At the r2SCAN level, intermetallic Ca3Ga2Sn2 (#71) shows an intensity reflection coefficient at 450 nm of 51 %, an intensity reflection coefficient at 550 nm of 46 %, an intensity reflection coefficient at 633 nm of 44 % and an intensity reflection coefficient at 650 nm of 43 %. According to r2SCAN, the lanthanum copper indium silicide LaCu2InSi (#129) has an intensity reflection coefficient at 450 nm of 47 %, an intensity reflection coefficient at 550 nm of 49 %, an intensity reflection coefficient at 633 nm of 48 % and an intensity reflection coefficient at 650 nm of 48 %. According to r2SCAN, intermetallic Sr2Al3Sn (#166) has an intensity reflection coefficient at 450 nm of 55 %, an intensity reflection coefficient at 550 nm of 59 %, an intensity reflection coefficient at 633 nm of 64 % and an intensity reflection coefficient at 650 nm of 65 %. At the r2SCAN level, the tantalum nickel silicide TaNi9Si2 (#123) shows an intensity reflection coefficient at 450 nm of 54 %, an intensity reflection coefficient at 550 nm of 59 %, an intensity reflection coefficient at 633 nm of 63 % and an intensity reflection coefficient at 650 nm of 64 %. According to r2SCAN, YRuAl (Pbcm) has an intensity reflection coefficient at 450 nm of 56 %, an intensity reflection coefficient at 550 nm of 54 %, an intensity reflection coefficient at 633 nm of 54 % and an intensity reflection coefficient at 650 nm of 55 %. At the r2SCAN level, intermetallic HfRhPdZn (#119) shows an intensity reflection coefficient at 450 nm of 47 %, an intensity reflection coefficient at 550 nm of 47 %, an intensity reflection coefficient at 633 nm of 52 % and an intensity reflection coefficient at 650 nm of 53 %. At the r2SCAN level, V6W5Ge (Immm) shows an intensity reflection coefficient at 450 nm of 53 %, an intensity reflection coefficient at 550 nm of 55 %, an intensity reflection coefficient at 633 nm of 58 % and an intensity reflection coefficient at 650 nm of 58 %. At the r2SCAN level, intermetallic Mg2Ag8Sn (#12) shows an intensity reflection coefficient at 450 nm of 70 %, an intensity reflection coefficient at 550 nm of 71 %, an intensity reflection coefficient at 633 nm of 80 % and an intensity reflection coefficient at 650 nm of 81 %.